DFT results

| compound | case | theory | remark | result |
|---|---|---|---|---|
| amorphous InGaZnO4 of low density (5.24 g/cm³) | In atom (bonded to 6 O; 3.09 Å from the defect) at interstitial H (charge +1; as a hydroxyl; nearest metals Ga at 2.5 Å, Zn at 2.5 Å, Zn at 2.9 Å, In at 3.1 Å and In at 3.4 Å) | HSE06 on r²SCAN geometries | such values missed their lab check, which had only other elements; a learned potential made the glass; the sign means little, as η is near 1 | ¹¹⁵In NMR quadrupolar coupling parameter C_Q -185 MHz |
| In2O3 (amorphous) | In atom (bonded to 5 O; 3.24 Å from the defect) at interstitial H (charge +1; as a hydroxyl; nearest metals In at 2.6 Å, In at 2.7 Å, In at 2.8 Å, In at 2.9 Å and In at 3.1 Å) | LAK on r²SCAN geometries | such values missed their lab check, which had only other elements; a learned potential made the glass | ¹¹⁵In NMR quadrupolar coupling parameter C_Q -207 MHz |
| amorphous In-Ga-Zn oxide (In:Ga:Zn = 10:1:1) | In atom (bonded to 5 O at 2.08 to 2.19 Å), defect-free, quenched sample 1 | HSE06 on r²SCAN geometries | such values missed their lab check, which had only other elements; a learned potential made the glass | ¹¹⁵In NMR quadrupolar coupling parameter C_Q 187 MHz |
| amorphous In-Ga mixed oxide with a molar In-to-Ga ratio of 1:1 | In atom (bonded to 6 O; 3.35 Å from the defect) at interstitial H (charge -1; as H on metal; nearest metals In at 1.8 Å, Ga at 2.1 Å, In at 2.3 Å, Ga at 3.3 Å and In at 3.4 Å) | r²SCAN | such values missed their lab check, which had only other elements; a learned potential made the glass; usually not the lowest form at this charge | ¹¹⁵In NMR quadrupolar coupling parameter C_Q -271 MHz; η (EFG) 0.71 |
| amorphous indium gallium zinc oxide with an atomic ratio of In:Ga:Zn = 2:1:1 | In atom (bonded to 6 O at 2.05 to 2.63 Å), undefected host, quenched structure no. 4 | r²SCAN | such values missed their lab check, which had only other elements; a learned potential made the glass | ¹¹⁵In NMR quadrupolar coupling parameter C_Q -210 MHz; η (EFG) 0.62 |
| amorphous indium gallium zinc oxide with an atomic ratio of In:Ga:Zn = 1:2:1 | In atom (bonded to 5 O; to 6 O without the defect; 3.87 Å from the defect) at interstitial H (charge -1; as H on metal; nearest metals Zn at 1.6 Å, In at 1.9 Å, Ga at 2.8 Å, In at 2.9 Å and In at 2.9 Å) | HSE06 on r²SCAN geometries | such values missed their lab check, which had only other elements; a learned potential made the glass; usually not the lowest form at this charge | ¹¹⁵In NMR quadrupolar coupling parameter C_Q -374 MHz |
| amorphous In-Zn mixed oxide with a molar In-to-Zn ratio of 1:1 | In atom (neighbours O at 2.14, 2.15, 2.21, 2.24, 2.28 and 2.31 Å; nearest metal Zn at 3.14 Å; 2.59 Å from the defect) at interstitial H (charge +1; as a hydroxyl; nearest metals Zn at 2.5 Å, In at 2.6 Å, In at 2.6 Å, Zn at 2.6 Å and Zn at 2.9 Å) | r²SCAN | such values missed their lab check, which had only other elements; a learned potential made the glass; includes a lasting rearrangement of the glass; the sign means little, as η is near 1 | ¹¹⁵In NMR quadrupolar coupling parameter C_Q 173 MHz; η (EFG) 0.93 |
| amorphous indium gallium zinc oxide with an atomic ratio of In:Ga:Zn = 3:1:1 | In atom (bonded to 5 O at 2.08 to 2.23 Å), undefected host, quenched structure no. 4 | HSE06 on r²SCAN geometries | such values missed their lab check, which had only other elements; a learned potential made the glass | ¹¹⁵In NMR quadrupolar coupling parameter C_Q 235 MHz |
| amorphous indium gallium zinc oxide with an atomic ratio of In:Ga:Zn = 4:2:3 | In atom (bonded to 5 O at 2.08 to 2.29 Å), undefected host, quenched structure no. 3 | LAK on r²SCAN geometries | such values missed their lab check, which had only other elements; a learned potential made the glass | ¹¹⁵In NMR quadrupolar coupling parameter C_Q -100 MHz |
| amorphous indium gallium zinc oxide with an atomic ratio of In:Ga:Zn = 3:1:2 | In atom (bonded to 5 O; 3.98 Å from the defect) at interstitial H (charge -1; as H on metal; nearest metals In at 1.8 Å, Ga at 2.2 Å, Zn at 2.3 Å, In at 3.1 Å and In at 3.3 Å) | LAK on r²SCAN geometries | such values missed their lab check, which had only other elements; a learned potential made the glass; usually not the lowest form at this charge | ¹¹⁵In NMR quadrupolar coupling parameter C_Q 327 MHz |